DFT results

[DFT-PBEsol] LuScSi2O7 (C2, no. 5), neutral V_Si, 33-atom cell (remark: doubtful): calculated energy gap between occupied and unoccupied states = 0.124 eV
[PW91] ordered Mg0.5Zn0.5Se (R-3m, no. 166), In_Zn, 1 in 7: calculated energy gap between occupied and unoccupied states = 0.000 eV
[r2SCAN+rVV10] WSSe (P-3m1, no. 164), P_Se, 25% P: calculated energy gap between occupied and unoccupied states = 0.000 eV
[RPBE] Ga6PAs2Sb3 (Pm, no. 6), neutral V_Sb (site 2 of 3), 24-atom cell: calculated energy gap between occupied and unoccupied states = 0.000 eV
[mBJ] RuAl2 (I4/mmm, no. 139): calculated energy gap between occupied and unoccupied states = 0.000 eV
[DFT (LDA)] MoSSe (P-6m2), P substituting for S, 25% P: calculated energy gap between occupied and unoccupied states = 0.000 eV
[DFT-PBEsol] In3P2As (Pmm2, no. 25): calculated energy gap between occupied and unoccupied states = 0.199 eV
[mBJ] HfZrO4 (I41/a), neutral Zr vacancy, 24-atom cell: calculated energy gap between occupied and unoccupied states = 3.374 eV